CoNiSi$_2$ (Pmc2$_1$), (010) slab, 17.5 Å thick film | DFT (LDA) (remark: doubtful: it includes the strain energy of another functional's geometry) | surface formation energy: 3.40 J m-2
CoCu (P$\bar{3}$m1), (10$\bar{1}$0) slab, 8.6 Å thick film | DFT-PBEsol | surface formation energy: 2.17 J m-2
fcc ruthenium, (111) slab, 17.6 Å thick film | DFT-PBE | surface formation energy: 2.32 J m-2
argutite (germanium dioxide), (101) slab, 9.7 Å thick film | MACE-MPA-0+D3(BJ) (machine-learned potential) | surface formation energy: 1.79 J m-2
ordered ZnS$_{0.5}$Se$_{0.5}$ (R3m), (11$\bar{2}$0) slab, 5.9 Å thick film | CHGNet 0.3.0+D3(BJ) (machine-learned potential) | surface formation energy: 0.55 J m-2
CoPd (Pmmn), (100) slab, 5.3 Å thick film | MEAM (force field) | surface formation energy: 2.02 J m-2
In$_2$GaAs$_2$Sb (Imm2), (100) slab, 6.5 Å thick film | vdW-DF2 (remark: doubtful: it includes the strain energy of another functional's geometry) | surface formation energy: 0.43 J m-2
LiZn$_3$ (P6$_3$/mmc), (0001) slab, 6.6 Å thick film | DFT-PBEsol (remark: doubtful: it includes the strain energy of another functional's geometry) | surface formation energy: 1.01 J m-2
ordered CdS$_{0.4}$Se$_{0.4}$Te$_{0.2}$ (I$\bar{4}$m2), (100) slab, 8.6 Å thick film | DFT-PBEsol | surface formation energy: 0.33 J m-2
Cd2P3I (C2/c), (001) surface, 3.7 Å film | MACE-MPA-0+D3(BJ) (machine-learned potential) (remark: doubtful) | surface formation energy: 0.56 J m-2
Si$_3$C (R3m), (11$\bar{2}$0) slab, 6.6 Å thick film | DFT-PBEsol | surface formation energy: 1.13 J m-2
NiO (Fm-3m), (001) surface, 6.3 Å film | SevenNet-l3i5 (machine-learned potential) (remark: not the ground state) | surface formation energy: 1.29 J m-2
ordered PtSi$_{0.5}$Ge$_{0.5}$ (Pmc2$_1$), (010) slab, 6.1 Å thick film | DFT-PBE | surface formation energy: 1.57 J m-2
Sn2GeSi (Cm), (010) surface, 11.0 Å film | DFT (LDA) (remark: doubtful: it includes the strain energy of another functional's geometry) | surface formation energy: 0.65 J m-2
WTiO$_4$ (Imm2), (100) slab, 4.0 Å thick film | DFT (r2SCAN) (remark: doubtful: it includes the strain energy of another functional's geometry) | surface formation energy: 0.59 J m-2
BiSb (P21/m), (010) surface, 11.2 Å film | DFT-PBE | surface formation energy: 0.36 J m-2
TiP-type ZrAs (P63/mmc), (11-20) surface, 7.6 Å film | MACE-MPA-0 (machine-learned potential) | surface formation energy: 1.30 J m-2
TiSnO$_4$ (Cmmm), (010) slab, 10.0 Å thick film | DFT-PBEsol | surface formation energy: 0.88 J m-2
TaWGeSi3 (Amm2), (010) surface, 9.2 Å film | DFT-PBEsol | surface formation energy: 2.30 J m-2
wurtzite mercury sulfide, (10$\bar{1}$0) slab, 7.2 Å thick film | DFT-PBEsol | surface formation energy: 0.20 J m-2
ordered NiGe$_{0.5}$Si$_{0.5}$ (Pmn2$_1$), (100) slab, 5.1 Å thick film | DFT-PBEsol (remark: doubtful: it includes the strain energy of another functional's geometry) | surface formation energy: 1.83 J m-2
rock-salt InN (Fm-3m), (001) surface, 7.1 Å film | DFT-PBE | surface formation energy: 0.74 J m-2
ordered HfSi$_{0.5}$Sn$_{0.5}$ (P2$_1$/m), (010) slab, 5.9 Å thick film | PET-MAD-S 1.6 (machine-learned potential) | surface formation energy: 1.52 J m-2
PtNiSi$_2$ (P4mm), (110) slab, 4.6 Å thick film | DFT (LDA) (remark: doubtful: it includes the strain energy of another functional's geometry) | surface formation energy: 1.09 J m-2